ωB97M-V/SMD//B3LYP-D4 run on third intermediate in the aqueous cleavage of the Si-O bond of SiF3-OB(OH)2 (a cluster model of borosilicate glass) by HF, 3 further explicit waters, etchant at 1 mol/L, associative path; at this point: adduct finished: Wiberg bond order (WBO) of the silicon–oxygen bond to the leaving group = 0.37, IAO net charge q(Si) of the central atom = 2.01 e, leaving-oxygen IAO charge = -0.71 e
ωB97M-V/SMD//B3LYP-D4 run on the second intermediate in the aqueous cleavage of the Si-O bond of Si(OH)F2-OSiH3 (a cluster model of SiO2) by HF2⁻, 3 further explicit waters, etchant at 1 mol/L, associative path; at this point: adduct finished: Wiberg bond order (WBO) of the silicon–oxygen bond to the leaving group = 0.49, IAO net charge q(Si) of the central atom = 1.95 e, leaving-oxygen IAO charge = -0.98 e
ωB97M-V/SMD//B3LYP-D4 run on the fourth transition state in the aqueous cleavage of the Si-O bond of SiF3-OSi(NH2)3 (a cluster model of silicon oxynitride) by HF2⁻, 3 further explicit waters, etchant at 1 mol/L, associative path; at this point: Si-O breaks finished: Wiberg bond order (WBO) of the silicon–oxygen bond to the leaving group = 0.65, IAO net charge q(Si) of the central atom = 2.03 e, leaving-oxygen IAO charge = -1.02 e
ωB97M-V/SMD//B3LYP-D4 run on first transition state in the aqueous cleavage of the Si-O bond of Si(OH)3-OHf(OH)3 (a cluster model of a silicate of Hf) by water (helped by H3PO4), 3 further explicit waters, etchant at 1 mol/L, associative path; at this point: Si-O forms and H transfer finished: Wiberg bond order (WBO) of the silicon–oxygen bond to the leaving group = 0.68, IAO net charge q(Si) of the central atom = 1.86 e, leaving-oxygen IAO charge = -0.94 e, Si-O Wiberg bond order (forming bond) = 0.46
ωB97M-V/SMD//B3LYP-D4 run on intermediate in the aqueous cleavage of the Si-O bond of Si(CH=CH2)(OH)2-OSiH3 (a cluster model of a low-k film or a silane's monolayer) by HF2⁻, 3 further explicit waters, etchant at 1 mol/L, associative path; at this point: adduct finished: Wiberg bond order (WBO) of the silicon–oxygen bond to the leaving group = 0.56, IAO net charge q(Si) of the central atom = 1.78 e, leaving-oxygen IAO charge = -1.04 e, WBI(Si–F, new bond) = 0.41
ωB97M-V/SMD//B3LYP-D4 run on first intermediate in the aqueous cleavage of the Si-O bond of Si(OSiH3)(OH)2-OSiH3 (a cluster model of SiO2) by water (helped by NH4⁺), 3 further explicit waters, etchant at 1 mol/L, associative path; at this point: adduct finished: Wiberg bond order (WBO) of the silicon–oxygen bond to the leaving group = 0.59, IAO net charge q(Si) of the central atom = 1.88 e, leaving-oxygen IAO charge = -1.01 e
ωB97M-V/SMD//B3LYP-D4 run on second intermediate in the aqueous cleavage of the Si-O bond of Si(OH)3-OGa(OH)2(H2O) (a cluster model of a silicate of Ga) by water (helped by H3PO4), 3 further explicit waters, etchant at 1 mol/L, associative path; at this point: adduct finished: Wiberg bond order (WBO) of the silicon–oxygen bond to the leaving group = 0.57, IAO net charge q(Si) of the central atom = 1.89 e, leaving-oxygen IAO charge = -0.82 e
ωB97M-V/SMD//B3LYP-D4 run on first transition state in the aqueous cleavage of the Si-O bond of Si(OCH3)2(CH2OC(O)(CH2CH2CH3))-OCH3 by acid hydrolysis with H3O⁺, 3 further explicit waters, etchant at 1 mol/L, associative path; at this point: Si-O forms and H transfer finished: Wiberg bond order (WBO) of the silicon–oxygen bond to the leaving group = 0.76, IAO net charge q(Si) of the central atom = 1.75 e, leaving-oxygen IAO charge = -0.75 e, Si-O Wiberg bond order (forming bond) = 0.19
ωB97M-V/SMD//B3LYP-D4 run on the first transition state in the aqueous cleavage of the Si-O bond of Si(OH)3-OAl(OH)3⁻ (a cluster model of a silicate of Al) by water, 3 further explicit waters, in pure water, associative path; at this point: Si-O forms and 2 H transfers finished: Wiberg bond order (WBO) of the silicon–oxygen bond to the leaving group = 0.65, IAO net charge q(Si) of the central atom = 1.86 e, leaving-oxygen IAO charge = -1.01 e, Si-O Wiberg bond order (forming bond) = 0.50
ωB97M-V/SMD//B3LYP-D4 run on first intermediate in the aqueous cleavage of the Si-O bond of SiF3-OSi(CH3)3 (a cluster model of a silylated oxide or low-k film) by HF2⁻, 3 further explicit waters, etchant at 1 mol/L, associative path; at this point: adduct finished: Wiberg bond order (WBO) of the silicon–oxygen bond to the leaving group = 0.69, IAO net charge q(Si) of the central atom = 2.04 e, leaving-oxygen IAO charge = -1.00 e
ωB97M-V/SMD//B3LYP-D4 run on second transition state in the aqueous cleavage of the Si-O bond of SiF3-OSi(OH)3 (a cluster model of SiO2) by HF with H3PO4, 3 further explicit waters, etchant at 1 mol/L, its parts already together, associative path; at this point: Si-O forms finished: Wiberg bond order (WBO) of the silicon–oxygen bond to the leaving group = 0.62, IAO net charge q(Si) of the central atom = 2.04 e, leaving-oxygen IAO charge = -1.01 e, Si-O Wiberg bond order (forming bond) = 0.06
ωB97M-V/SMD//B3LYP-D4 run on Si(OH)₃-OSiH₃ cluster model of SiO₂ at the second transition state of Si–O cleavage by HF(aq) with H₃O⁺(aq), 3 further explicit waters, etchant at 1 mol/L, its parts already together, associative path; at this point: H transfer finished: Wiberg bond order (WBO) of the silicon–oxygen bond to the leaving group = 0.45, IAO net charge q(Si) of the central atom = 1.92 e, leaving-oxygen IAO charge = -0.93 e